tetragonal CuCrSbO6 (space group P4_2nm, no. 102) was studied in r²SCAN+U, where its formation energy equals -1.5 eV/atom. rhombohedral aluminum monoxycarbide (Al2CO) (space group R-3m, no. 166) was studied in DD-r²SCANH, where its computed bandgap equals 2.4 eV. monoclinic Sc3ZnGa3 (space group C2/m, no. 12) was studied in DFT-r2SCAN, where its formation energy equals -0.6 eV/atom. Within perturbation theory (r²SCAN), orthorhombic Cs2PtS2 (space group Immm, no. 71) is found to have an ε_inf specified in the AMSET settings of 5.3. Within DFT-r2SCAN, monoclinic Sm2PdGa3 (space group Cm, no. 8) is found to have a ρ of 8.23 g cm⁻³, an energy relative to competing phases of 31 meV per atom and a DOS(E_F) of 0.46 per eV per atom. Within r²SCAN+rVV10, zinc-blende cuprous iodide is found to have a ρ of 5.91 g cm⁻³ and a cohesive energy per atom of 2.96 eV/atom. When CuI (F-43m) is measured, the density is 5.68 g/cm³ (marshite, cubic, specific gravity) and the cohesive energy is 123 kcal/mol (four-coordinate structure). Within DFT-r2SCAN, monoclinic Ba2Cr2Ti4O13 (space group C2/m, no. 12) is found to have a V/N of 13 Å^3/atom. PbSn3O8 (space group P3221) (start: HSE06) was studied in G0W0 from HSE06 (with r²SCAN's spin-orbit coupling added), where its lowest direct QP gap from one-shot GW on HSE06 with spin-orbit interaction included equals 3.59 eV and its minimum direct gap minus fundamental gap (G0W0 on HSE06, with spin-orbit coupling) equals 0.00 eV. Within DFT-r2SCAN, Ba5Bi2O2 (space group P4/mmm) is found to have a ρ of 6.08 g cm⁻³, an energy relative to competing phases of 38 meV per atom and a cohesive energy per atom of 4.16 eV/atom. Within DFT-r2SCAN, the (211) cubic YGa3 surface (space group Pm-3m, no. 221) is found to have a workfunction of 3.8 eV. Within HSE06, on the structure from r²SCAN+U, rhombohedral Mn2FeTaO6 (space group R3, no. 146) is found to have a high-frequency dielectric constant of 4.94. Sc4GeTe4 (space group C2/m) was studied in r²SCAN0, where its computed direct band gap equals 1.62 eV, its ρ equals 5.23 g cm⁻³ and its energy relative to competing phases equals 4 meV per atom. Within DFT-r2SCAN, monoclinic HfZr4O (space group C2/c, no. 15) is found to have a r2SCAN electron-phonon resistivity at 300 K in the lowest-resistivity direction of 66.97 uOhm cm. Within DFT-r2SCAN, orthorhombic Sc3IrSi3 (space group Pnma, no. 62) is found to have a net spin moment of 0.0 μ_B/atom. Within r²SCAN+rVV10, monoclinic SrP2 (space group P2_1/c, no. 14) is found to have a shear modulus G of 28 GPa and a Young's modulus E of 71 GPa. monoclinic AgZnGaS3 (space group Cm, no. 8) was studied in DFT-HSE06, where its electron Fermi-surface complexity factor calculated with the HSE06 hybrid functional equals 1, its HSE06 conduction-band effective mass in the light-mass direction equals 0.18 mₑ, its HSE06 electron effective mass along the heaviest direction equals 0.24 mₑ, its HSE06 minimum direct CB1–CB2 splitting near the CBM equals 1.67 eV, its assured HSE06 conduction-band complexity factor equals 1 and its assured m*_DOS,e (HSE06) equals 0.20 mₑ.